Calculated properties

HSE06 hybrid DFT run on near-interface Ga vacancy with added H in an amorphous Al2O3/amorphous InGaZnO4 stack, 2.2 Å deep in a-InGaZnO4, measured from interface 1 (remark: one site in one model; shallow levels aren't counted; the passivant doesn't stay bonded at the defect; includes a wider rearrangement of the stack; its depth differs with its charge) finished: preferred charge state for a Fermi level at the valence band top of amorphous InGaZnO4 = 4 e, q at EF = E_CBM of amorphous InGaZnO4 = -2 e
HSE06 hybrid DFT run on O vacancy decorated with 2 H atoms near the amorphous SiO2/amorphous InGaZnO4 interface, 0.3 Å deep in a-SiO2, measured from interface 1 (remark: one site in one model; shallow levels aren't counted; the passivant doesn't stay bonded at the defect; its depth differs with its charge) finished: preferred charge state for a Fermi level at the valence band top of amorphous InGaZnO4 = 4 e, q at EF = E_CBM of amorphous InGaZnO4 = 2 e